DFT results

O vacancy with added H near the interface of amorphous HfO2 on monolayer WSe2, 2.0 Å into the amorphous HfO2 from interface 1; r²SCAN+rVV10 (remark: one site in one model; the defect moves or rebonds away from this site; includes a wider rearrangement of the stack; a lower structure may be missing; binding against interstitial H probably comes from the glass's unlike sites, not an attraction; not checked against measurements); binding energy (positive if bound) relative to interstitial H 5.3 Å into the amorphous HfO2 (Fermi level at mid-gap of monolayer WSe2): 0.87 eV